First-principles data

According to vdW-DF-C09, a neutral Na interstitial in NaBiZr2O6 (C2/m) (30-atom cell) has a calculated maximum bandgap in the neighbourhood of the Fermi energy of 2.088 eV and a calculated ε(lowest unoccupied) − ε(highest occupied) of 0.526 eV.
According to HSE06, a Cs_Ba center (10-fold site) in orthorhombic Ba4B2N4O (Cmce) (1 of 16 replaced) has a calculated maximum bandgap in the neighbourhood of the Fermi energy of 3.933 eV and a calculated ε(lowest unoccupied) − ε(highest occupied) of 0.000 eV.
At the HSE06 level, Hg substituting for Zn (site 1 of 2) in MgZn3Se4 (I-42m) (1 in 12) shows a calculated maximum bandgap in the neighbourhood of the Fermi energy of 2.389 eV and a calculated ε(lowest unoccupied) − ε(highest occupied) of 2.389 eV.
According to HLE17, Ge substituting for Sb (next to 3 S and 3 Te) in Sb2S2Te (R3m) (1 in 14) (remark: doubtful: the cells may differ in a second way, such as a distortion that only some of them made, so their differences needn't come from the stated change) has a calculated maximum bandgap in the neighbourhood of the Fermi energy of 1.117 eV and a calculated ε(lowest unoccupied) − ε(highest occupied) of 0.000 eV.